DFT results

compound & symmetry & system & functional & result \\
\hline
monoclinic TaWO5 & C2/c & lattice parameters set to VWO5 values & r2SCAN & density of states within about 0.4 eV of the Fermi level 0.384 states/eV per atom \\
orthorhombic TaNb5Mo6 & Immm & (100) in-plane biaxial strain of +3% & r2SCAN-L & density of states within about 0.4 eV of the Fermi level 0.756 states/eV per atom \\
trigonal Ag2Cu7Sn3 & P3m1 & - & TM & density of states within about 0.4 eV of the Fermi level 0.227 states/eV per atom \\
monoclinic TiSiGe & P2/c & (010) in-plane biaxial strain of -3% & r2SCAN & density of states within about 0.4 eV of the Fermi level 0.349 states/eV per atom; energy relative to the unstrained cell 27.83 meV/atom; mean in-plane stress, positive in tension -10.47 GPa \\